DFT results

* peracetic acid oxidation of the Ge–Ge bond of the Ge model cluster Ge(OH)F₂–GeH₃ in water, 3 further explicit waters, etchant at 1 mol/L, multistep oxidation: ωB97M-V/C-PCM//B3LYP-D4 (remark: this method missed its lab check; the change with temperature is unreliable; B3LYP-D4 and ωB97M-V disagree, so the saddle may be misplaced; ωB97M-V's barriers for Ge and SiGe are far above those from measured etch rates) per-bond log10 TST rate (rate in s⁻¹) for 1 M etchant at T = 80 °C -3.5